First-principles data

1. TlFe(CO3)(SeO3) (space group P1, No. 1): r2SCAN+U+rVV10 modulus of rigidity (G) 27 GPa, elastic modulus (E) 70 GPa
2. Sr11Ta3O18 (space group P321, No. 150): r2SCAN magnetic moment per atom 0.00 μB per atom
3. Fe3Pd5 (space group Cmmm), neutral Pd vacancy, Pd-rich: r2SCAN defect formation energy 1.64 eV
4. TiW4C5 (space group P63/mmc, No. 194): r2SCAN D_calc 13.62 g/cm³, energy above the convex hull of competing phases -4 meV/atom, cohesive energy (E_coh) 7.82 eV atom⁻¹, total DOS at the Fermi energy 0.12 per eV per atom